CoAg (space group P-6m2)
functional: PBEsol
atomic volume: 13.8 Å3/atom

Ga3AsSb2 (space group Imm2), -0.5% uniaxial strain along [010]
functional: PBEsol
atomic volume: 26.6 Å3/atom